Compound, Space group, System, Method, Remark, Result
ZnSiPAs, "R3m, rhombohedral", -, GGA-PBEsol, doubtful: it includes the strain energy of another functional's geometry, heat of formation 0.06 eV per atom
ordered Sn₀.₅Si₀.₅O₂, "C222₁, orthorhombic", "neutral hydrogen at an interstitial site, 24-site supercell, all Δμ = 0 relative to the elemental phases", GGA-PBE, -, defect formation energy 0.47 eV